| Crystal | Space group | Case | Functional | Remark | Equilibrium activation energy Q for diffusion via Ti vacancies in the Ti-rich limit, measured from its lowest-energy site [eV] | Equilibrium E_a for Ti-vacancy-assisted diffusion from the ground-state site, Si-rich [eV] |
|---|---|---|---|---|---|---|
| TiSi2 | Fddd | dissolved Hf, rich limits set by the pure elements or spontaneous vacancies, ignoring other compounds | RPBE on r2SCAN geometries | the same calculation in r2SCAN missed its lab check; this route is in doubt | 7.46 | 5.91 |